TaW3 in Immm was studied in HISS+SOC, where its calculated energy band gap equals 0.00 eV.
Within DFT (r2SCAN), the cubic Al1 Mn2 W1(110) surface in Fm-3m (d_slab = 8.3 Å) (remark: doubtful) is found to have a work function Φ of 4.92 eV.
Within DFT (r2SCAN), Ga substituting for In (8-fold site) in SrFe2In3 in Cmcm (1 in 12) (remark: not the ground state) is found to have a D(E) averaged from about 0.4 eV below to about 0.4 eV above EF of 0.562 states/eV per atom, a near-EF spin polarization of -39.60 %, a net spin magnetic moment per cell of 21.28 μ_B and a largest single-site spin moment (m_max) of 2.858 μ_B.
Molybdenum substituting for niobium in tetragonal Cu1 In2 Nb1 in P4/mmm (1/8 substitution) was studied in DFT (r2SCAN), where its lattice parameter a equals 4.230 angstrom, its c-axis lattice parameter equals 4.000 angstrom, its ⟨d⟩ from the doped site to its 12 NNs equals 2.929 angstrom and its volumetric strain based on volume per atom equals -0.500 %.
Zn substituting for Nb in D022 NbAl3 in I4/mmm (1 in 9) was studied in r2SCAN+SOC, where its D(E) averaged from about 0.4 eV below to about 0.4 eV above EF equals 0.200 states/eV per atom.
Within mBEEF, the tetragonal Ir1 Ti2(100) surface in I4/mmm (d_slab = 4.6 Å) (remark: doubtful: it includes the strain energy of another functional's geometry) is found to have a surface energy γ of 2.92 J m-2.
Within r2SCAN+rVV10, the (010) surface of MgNiSi in Pnma (4.0 Å film) is found to have a work function Φ of 3.81 eV.
Within hybrid DFT (HSE06), a neutral vacancy on the germanium sublattice (next to 2 Ge, 3 Si and 5 W) in monoclinic ordered W0.8Mo0.2GeSi in Cm (simulation box of 30 atoms) is found to have a D(E) averaged from about 0.4 eV below to about 0.4 eV above EF of 0.287 states/eV per atom.
Within DFT (r2SCAN), the tetragonal Al2 Ni2 Pt1 Ru1(110) surface in P4mm (d_slab = 3.9 Å) is found to have a work function Φ of 4.90 eV.
Within mBEEF, tetragonal tin selenide (SnSe) in I4/mmm is found to have a calculated ε(lowest unoccupied) − ε(highest occupied) of 0.088 eV.
tetragonal Mo1 Rh2 Ti3 in P4/mmm was studied in DFT (r2SCAN), where its lattice parameter a equals 3.118 angstrom, its c-axis lattice parameter equals 9.279 angstrom, its mass per unit volume equals 8.197 g/cc, its average nearest-neighbour interatomic distance equals 2.664 angstrom and its shortest interatomic distance d_min equals 2.655 angstrom.
triclinic ordered La2YP0.5Sb2.5 in P-1 was studied in DFT (r2SCAN), where its average volume per atom equals 32.2 A^3/atom.
the tetragonal Al8 Au1(001) surface in I4/mmm (d_slab = 6.0 Å) was studied in hybrid DFT (HSE06), where its calculated energy band gap equals 0.00 eV.
Within DFT (r2SCAN), the tetragonal Al4 Ir2 Ni1 Ru1(110) surface in P4mm (d_slab = 10.5 Å) is found to have a work function Φ of 4.95 eV.
Antimony substituting for germanium in monoclinic As1 Ca2 Ga1 Ge1 in P21/m (1/6 substitution) was studied in hybrid DFT (HSE06), where its energy of substitution equals -0.47 eV.
the tetragonal Cu1 Hf1 Pd2(100) surface in I4/mmm (d_slab = 5.9 Å) was studied in DFT (PBEsol), where its surface energy γ equals 2.26 J m-2.